crystal  method  minimum adsorbate–surface C–Ru distance [Å]  longest intra-adsorbate C-C bond length [Å]
CCCC/Ru(10-15)  rev-vdW-DF2  2.06  1.47